Calculated properties

| crystal | symmetry | functional | result |
|---|---|---|---|
| Ti₇Bi₂ | P-62m | r2SCAN | average volume of titanium atoms by Bader partitioning 15.7 Å3; average volume of bismuth atoms by Bader partitioning 32.3 Å3 |
| BaAgZrF7 | Pnma | r2SCAN | hole effective mass along the b axis 17 m0 |
| La₂Pd₃Zn₄Al | P-4m2 | r2SCAN | La 5d electron count per atom (filled states) 2.3; band center ε_5d − E_F of occupied La states -2.33 eV; La 4f electron count per atom (filled states) 0.2; band center ε_4f − E_F of occupied La states -1.77 eV; Pd 4d electron count per atom (filled states) 9.4; band center ε_4d − E_F of occupied Pd states -3.29 eV |
| Rh4Pd2Sn2B | I4/mmm | r2SCAN | reflectivity at 450 nm 57 %; reflectivity at 550 nm 59 %; reflectivity at 633 nm 63 %; reflectivity at 650 nm 63 % |
| C₁₁H₁₁N₃O₂ | P-1 | r2SCAN+rVV10 | electron effective mass in a direction tilted 7 degrees from the a axis 3.3 m0; effective electron mass at 20° to the b* axis 12 m0; electron effective mass m_e* at 6° from the (001) normal 38 m0 |
| ScTiV₂O₆ | R3 | r2SCAN+U | principal EFG component V_zz at the Sc site 2.08 ×10²¹ V/m²; Sc quadrupolar asymmetry parameter η_Q 0.00; Sc quadrupolar coupling magnitude 11.1 MHz; maximum scandium nuclear quadrupole resonance (NQR) frequency 2.37 MHz; principal EFG component V_zz at the Ti site 1.05 ×10²¹ V/m²; Ti quadrupolar asymmetry parameter η_Q 0.00 |
| NH₄Y(SO₄)₂·H₂O | P2₁/c | r2SCAN | m_e* at 12° from c 2.4 m0; electron effective mass along b 5.0 m0; electron effective mass at 12° from the normal to the bc plane 5.7 m0 |
| YbCrSb3 | Pbcm | r2SCAN | partial DOS of Yb 5d states at E_F per eV and Yb atom 0.16; partial DOS of Yb 4f states at E_F per eV and Yb atom 0.63; partial DOS of Cr 3d states at E_F per eV and Cr atom 0.58; partial DOS of Sb 5s states at E_F per eV and Sb atom 0.026; partial DOS of Sb 5p states at E_F per eV and Sb atom 0.22 |